Simulation summary

| compound | space group | theory | calculated lowest direct band-gap energy E_dir [eV] |
|---|---|---|---|
| Ga2AlInO6 | R3, #146 | LDA | 2.369 |